Computed values

An O atom (bonded to 4 In at 2.07 to 2.28 Å) in a-InGaZnO4 model prepared by cooling at 270 K/ps (pristine, quenched model 7) was studied in LAK on r²SCAN geometries (remark: such values missed their lab check; a learned potential made the glass), where its ¹⁷O NMR quadrupolar coupling parameter C_Q equals 2.58 MHz.